DFT results

r2SCAN run on Fe3GaNi4 (I4/mmm) finished: largest atomic moment = 3.02 μB, magnetisation = 1.43 T, size of the spin polarisation at Fermi level = 40 %, lead of parallel spins over the best other order = 36 meV per magnetic atom
r2SCAN run on Al3RuSc2 (P63/mmc) (remark: the magnetic order is undecided) finished: largest atomic moment = 0.13 μB, magnetisation = 0.05 T, size of the spin polarisation at Fermi level = 21 %, lead of parallel spins over the best other order = 1 meV per magnetic atom
r2SCAN run on Co4Ge3Ti (P4/mmm) finished: largest atomic moment = 1.10 μB, magnetisation = 0.47 T, size of the spin polarisation at Fermi level = 73 %, lead of parallel spins over the best other order = 15 meV per magnetic atom
r2SCAN run on NiRh2S4 (Fd-3m) (remark: the magnetic order is undecided) finished: largest atomic moment = 0.62 μB, magnetisation = 0.00 T, size of the spin polarisation at Fermi level = 0.00 %, lead of parallel spins over the best other order = -7 meV per magnetic atom
r2SCAN run on FeMn (Pmma) finished: largest atomic moment = 3.62 μB, magnetisation = 0.00 T, size of the spin polarisation at Fermi level = 0.00 %
r2SCAN run on Mn2NiO4 (Imma) finished: largest atomic moment = 3.77 μB, magnetisation = 0.96 T, lead of parallel spins over the best other order = -80 meV per magnetic atom [experiment: Mn2NiO4 (phase not stated): saturation moment per atom 0.25 μB (4.2 K, cation distribution parameter y = 0.93)]
r2SCAN run on HoIrO6Sr2 (C2/m) (remark: 4f moments left out) finished: largest atomic moment = 0.87 μB, magnetisation = 0.17 T, size of the spin polarisation at Fermi level = 100 %, lead of parallel spins over the best other order = 29 meV per magnetic atom
r2SCAN run on PtAl35N36 (P3m1) finished: largest atomic moment = 0.32 μB